DFT results

Crystal & Case & Functional & Remark & ΔE$_{rxn}$ (electronic) [eV] & Δ$_r$G at 200 °C, p$_i$ = 1 bar for every gas [eV] & Δ$_r$G at 300 °C, p$_i$ = 1 bar for every gas [eV] & Δ$_r$G at 400 °C, p$_i$ = 1 bar for every gas [eV] \\
\hline
reaction MoH2Cp2(g) + 20 N2O(g) → Mo(s) + 10 CO2(g) + 6 H2(g) + 20 N2(g) & - & RPBE//rev-vdW-DF2 & this method missed its lab check, putting depositions too far uphill & -48.04 & -59.87 & -61.97 & -64.12 \\
the reaction Ru(CH2CHCH2)2(cod)(g) + 14 O2(g) → Ru(s) + 14 CO2(g) + 11 H2(g) & cod: 1,5-cyclooctadiene & rev-vdW-DF2 & this method missed its lab check, putting depositions too far uphill & -54.74 & -62.20 & -63.41 & -64.66 \\
reaction Co(iPr-amd)2(g) + 2 SiH3N(CH3)2(g) → CoSi2(s) + 2 HN(CH3)2(g) + 2 CH3CCH(g) + 4 CH3CN(g) + C2H4(g) + 7 H2(g) & iPr-amd: N,N'-diisopropylacetamidinate & optB88-vdW//rev-vdW-DF2 & this method missed its lab check, putting depositions too far uphill & 9.30 & -1.39 & -3.27 & -5.16 \\
1:6 reaction of gaseous MoCl$_4$ and SiH$_2$I$_2$ yielding one formula unit of solid MoSi$_2$ plus SiCl$_4$(g), 3 SiI$_4$(g) and 6 H$_2$(g) & - & r2SCAN+rVV10//rev-vdW-DF2 & this method missed its lab check, putting depositions too far uphill & -4.17 & -4.97 & -5.10 & -5.25 \\
reaction Rh(CH2CHCH2)(CO)2(g) → Rh(s) + 11/4 C(s) + CO2(g) + 5/4 CH4(g) & - & RPBE//rev-vdW-DF2 & this method missed its lab check, putting depositions too far uphill & -2.18 & -2.58 & -2.67 & -2.74 \\
reaction RhH(PF3)4(g) + 9/4 O2(g) → Rh(s) + 4 POF3(g) + 1/2 H2O(g) & - & r2SCAN+rVV10//rev-vdW-DF2 & this method missed its lab check, putting depositions too far uphill & -10.97 & -11.51 & -11.64 & -11.75 \\
the reaction Ti(CH3)Cl3(g) + 7/2 SiH4(g) → TiSi2(s) + 3/2 SiCl2(g) + 13/2 H2(g) + CH4(g) & - & rev-vdW-DF2 & this method missed its lab check, putting depositions too far uphill & 0.55 & -1.94 & -2.42 & -2.92 \\
the reaction 2 Ni(tmeda)Cl2(g) + 8 SiHCl3(g) → Ni2Si(s) + 2 tmeda(g) + 7 SiCl4(g) + 4 H2(g) & tmeda: tetramethylethylenediamine & rev-vdW-DF2 & this method missed its lab check, putting depositions too far uphill & -3.27 & -5.05 & -5.35 & -5.65 \\
reaction Ir(MeCp)(cod)(g) + 75/2 H2O2(g) → Ir(s) + 14 CO2(g) + 47 H2O(g) & cod: 1,5-cyclooctadiene & rev-vdW-DF2 & this method missed its lab check, putting depositions too far uphill & -116.04 & -131.61 & -134.69 & -137.68 \\
reaction Ru(Me-amd)2(CO)2(g) → Ru(s) + 9/2 C(s) + CO2(g) + 2 N2(g) + 9/2 CH4(g) & Me-amd: N,N'-dimethylacetamidinate & r2SCAN+rVV10//rev-vdW-DF2 & this method missed its lab check, putting depositions too far uphill & -3.40 & -7.71 & -8.51 & -9.29 \\
reaction IrH(CO)4(g) → Ir(s) + 7/4 C(s) + 2 CO2(g) + 1/4 CH4(g) & - & RPBE//rev-vdW-DF2 & this method missed its lab check, putting depositions too far uphill & -2.00 & -2.26 & -2.33 & -2.40 \\
reaction TiCl4(g) + 5/2 SiHCl3(g) + 3/2 H2(g) → TiSi(s) + 3/2 SiCl4(g) + 11/2 HCl(g) & - & optB88-vdW//rev-vdW-DF2 & this method missed its lab check, putting depositions too far uphill & 4.83 & 3.69 & 3.46 & 3.23 \\
reaction TaCp(CO)4(g) + 2 SiH3N(CH3)2(g) → TaSi2(s) + 2 CH3NCH2(g) + 5/3 CH3CCH(g) + 4 CO(g) + 19/6 H2(g) & - & r2SCAN+rVV10//rev-vdW-DF2 & this method missed its lab check, putting depositions too far uphill & 7.78 & 1.88 & 0.79 & -0.31 \\
reaction Cu(hfac)2(g) + 2 Al(C2H5)3(g) → CuAl2(s) + 3/2 CF3CHCHC(CF3)O(g) + 6 C2H4(g) + HCHO(g) + 3/2 CO(g) + 3 HF(g) & hfac: hexafluoroacetylacetonate & rev-vdW-DF2 & this method missed its lab check, putting depositions too far uphill & 5.14 & -2.69 & -4.18 & -5.65 \\
reaction Nb(CH3)3Cl2(g) + 3 SiH3N(CH3)2(g) → NbSi2(s) + 3 CH3NCH2(g) + SiCl2(g) + 9/2 H2(g) + 3 CH4(g) & - & rev-vdW-DF2 & this method missed its lab check, putting depositions too far uphill & 0.96 & -3.78 & -4.66 & -5.54 \\
the reaction 7/2 [Al(N(CH3)2)3]2(g) + TiF4(g) → Al3Ti(s) + 4 Al(N(CH3)2)2F(g) + 13 CH3NCH2(g) + 13/2 H2(g) & - & r2SCAN+rVV10//rev-vdW-DF2 & this method missed its lab check, putting depositions too far uphill & 26.67 & 9.43 & 6.36 & 3.28 \\